DFT results

amorphous Ga-Zn mixed oxide with a molar Ga-to-Zn ratio of 1:2, Zn atom (bonded to 4 O; 3.38 Å from the defect) (the lower in coupling of 2 such) at an O vacancy holding one H (charge +1; as H on metal; the missing O was bonded to 1 Ga and 2 Zn; nearest metals Ga at 1.8 Å, Zn at 1.9 Å, Zn at 2.4 Å, Zn at 3.3 Å and Zn at 3.4 Å) by HSE06 on r²SCAN geometries (remark: such values missed their lab check; a learned potential made the glass) → ⁶⁷Zn quadrupole coupling C_Q (eQV_zz/h) -17.2 MHz
amorphous Ga-Zn oxide (Ga:Zn = 1:1), O atom (neighbours Ga at 1.86 Å (which has 4 O), Ga at 1.88 Å (4 O), Ga at 1.99 Å (5 O)), defect-free, quenched sample 6 by HSE06 ΔSCF on r²SCAN geometries (remark: not checked against measurements; a learned potential made the glass) → O 1s XPS binding energy shift vs. the mean over O atoms in the defect-free film 0.27 eV
rutile SnO2 (P42/mnm), Cu on Sn's site, net spin 3 μB at charge 0 and 2 μB at charge -1 by HSE (remark: the spin is unsure) → charge-state transition level (0/1−) referenced to the VBM 0.76 eV, charge-state transition level (0/1−) under the CBM 2.10 eV
polar orthorhombic (Pca21) Hf<sub>0.5</sub>Zr<sub>0.5</sub>O<sub>2</sub> with Ge on 3.12% of the cation sites and Ce on 3.12% of the cation sites, zero pressure, one Hf<sub>15</sub>Zr<sub>15</sub>GeCeO<sub>64</sub> SQS by GGA-PBEsol (remark: not checked against measurements) → bulk modulus (Voigt–Reuss–Hill average) 205 GPa, Hill average of the shear modulus, μ<sub>H</sub> 101 GPa
amorphous SiO<sub>2</sub> with a surface OH density of 4.1 nm⁻², band of the Si-C stretch of C bonded to two C and Si (mixed with the C-C stretch of CH bonded to two C; bend of CH bonded to two C; one mode per cell) at the reacting site after the step O-H* + SiPh(OMe)3 → O-SiPh(OMe)2* + MeOH, slab model with a cell area of 1.5 nm² by GGA-PBEsol (remark: such values missed their lab check in r2SCAN+rVV10; one small patch, and a learned potential made the glass; the product may have lower forms) → harmonic vibrational frequency 1122 cm⁻¹
amorphous indium gallium zinc oxide with an atomic ratio of In:Ga:Zn = 2:1:1, Ga atom (bonded to 5 O; 3.04 Å from the defect) at an O vacancy holding two H (charge 0; as two H on metals; the missing O was bonded to 3 In; nearest metals In at 1.9 Å, In at 2.1 Å, In at 2.3 Å, In at 3.1 Å and Ga at 3.4 Å) by LAK on r²SCAN geometries (remark: such values missed their lab check; a learned potential made the glass) → ⁷¹Ga QCC (C_Q) 16.9 MHz
amorphous In-Ga mixed oxide with a molar In-to-Ga ratio of 3:1, In atom (bonded to 6 O; 3.81 Å from the defect) at an O vacancy (charge +2; the missing O was bonded to 3 In and 1 Ga; nearest metals In at 2.0 Å, In at 2.0 Å, Ga at 2.2 Å, In at 2.6 Å and Ga at 3.7 Å) by r²SCAN (remark: not checked against measurements; a learned potential made the glass; without the cell's charged background, about 0.2 eV higher per unit of positive charge; with the core hole its sign may differ) → In 1s XPS binding energy shift (initial-state approximation) referenced to the mean of all In sites in the defect-free film -0.06 eV, initial-state In 1s core-level shift (CLS) from the same atom's binding energy in the pristine structure 0.15 eV
amorphous indium gallium zinc oxide with an atomic ratio of In:Ga:Zn = 4:1:1, O atom (neighbours Ga at 1.95 Å (which has 5 O), In at 2.14 Å (5 O), In at 2.16 Å (6 O), In at 2.20 Å (6 O)), non-defective cell, melt-quench realization 5 by r²SCAN (remark: not checked against measurements; a learned potential made the glass) → O 1s XPS binding energy shift (initial-state approximation) referenced to the mean of all O sites in the defect-free film 0.00 eV
Ga vacancy point defect near the junction of GaN(0001) and Al<sub>0.5</sub>Ga<sub>0.5</sub>N lattice-coherent with it in the plane, d = 3.6 Å from interface 1 into GaN, (0001) Ga-face of GaN abutting Al<sub>0.5</sub>Ga<sub>0.5</sub>N, NN: 4 N by r²SCAN (remark: one site in one model; the same calculation in HSE06 missed its lab check) → Hubbard U of the defect level, U_eff, with q = -1 as the middle charge state 0.40 eV, Hubbard U of the defect level, U_eff, with q = -2 as the middle charge state 0.41 eV
hexagonal niobium(III) nitride (P-6m2, hexagonal), vacancy-mediated migration of palladium, at a Nb lattice site with a paired Nb vacancy, rich limits bounded by the pure elements or by spontaneously forming vacancies, no competing compounds included by optB86b-vdW on r²SCAN geometries (remark: the same calculation in r2SCAN missed its lab check; diffusion in real samples may be far faster) → Q with thermal equilibrium vacancies (Nb-rich limit) 5.81 eV, Q with thermal equilibrium vacancies (N-rich limit) 3.14 eV
amorphous indium gallium zinc oxide with an atomic ratio of In:Ga:Zn = 1:3:6, hydroxyl's O at an O vacancy holding two H (charge +2) by LAK ΔSCF on r²SCAN geometries (remark: a learned potential made the glass; without the cell's charged background, about 0.2 eV higher per unit of positive charge; some sites aren't minima in HSE06; some sites include a lasting rearrangement of the glass) → mean shift in O 1s core-electron binding energy (ΔCEBE) across 8 sites, measured from the oxygen average in the defect-free film 1.67 eV, E<sub>b</sub>(O 1s, lowest of 8 sites) − E<sub>b</sub>(O 1s, defect-free film mean) 1.14 eV, ΔBE(O 1s) relative to the O mean in the defect-free film (max of 8 sites) 2.22 eV
amorphous In-Ga mixed oxide with a molar In-to-Ga ratio of 1:1, O atom (bonded to 2 In and 1 Ga; 4.00 Å from the defect) at interstitial H (charge -1; as a hydroxyl; nearest metals In at 2.5 Å, In at 2.5 Å, In at 2.6 Å, In at 2.8 Å and Ga at 3.0 Å) by r²SCAN (remark: not checked against measurements; a learned potential made the glass; metals trap two of the electrons, and in HSE06 such forms are almost never as stable as charge +1; includes a lasting rearrangement of the glass; without the cell's charged background, about 0.2 eV higher per unit of positive charge; with the core hole its sign may differ) → O 1s XPS binding energy shift (initial-state approximation) referenced to the mean of all O sites in the defect-free film -0.18 eV, initial-state O 1s core-level shift (CLS) from the same atom's binding energy in the pristine structure 0.02 eV
aqueous cleavage of the Si-Sb bond of SiH2(OH)-SbH2 (a cluster model of antimony-doped silicon) by water (helped by NH3), explicit solvation by 3 further H2O, 1 mol dm⁻³ etchant, by an associative mechanism by B3LYP-D4/C-PCM (remark: this method missed its lab check) → increase in Gibbs energy at 25 °C across the pair of points setting the barrier in ωB97M-V 64.1 kJ/mol
clean Ru(0001) surface, surface Ru atom (bonded to H and 9 Ru, and to C of the adsorbate; level with the adsorbate-free surface's top heavy atom) beside intact adsorbed Mo(NtBu)2(NMe2)2, adsorption density 0.63 nm⁻² by PBEsol ΔSCF on r²SCAN+rVV10 geometries (remark: its lab check passed, but had no case like this; partly dissociated, with a bond stretched by over 18%) → binding energy of the Ru 3d5/2 photoemission line (zero at the Fermi level, calibrated using one measured line) 279.70 eV, ruthenium 3d5/2 core-electron binding energy shift (ΔCEBE) from the same level in the substrate -0.29 eV
bare Ni(111) surface, ordered monolayer of the carboxylic acid C7HF5O2 (R-COOH → RCOO* + ½ H2, R = pentafluorophenyl), 1-molecule cell, 2.75 molecules/nm² by optB88-vdW on rev-vdW-DF2 geometries (remark: not checked against measurements) → monolayer formation energy per molecule from the uncoated substrate and the vapor (negative values favorable) -1.36 eV
a free-standing (101) film of 8 cation layers cut from non-polar orthorhombic (Pbcn) Hf0.5Zr0.5O2, indexed on a 4.9 × 5.7 × 5.2 Å cell, Hf and Zr in alternate planes, with 2 H2O taken up on each face per 41 Å² cell by LDA on r²SCAN+rVV10 geometries (remark: not checked against measurements; it may have no barrier to the lower form; only metastable) → ΔE vs. bulk m-phase (P21/c) and free H<sub>2</sub>O at 0 K 248.0 meV per cation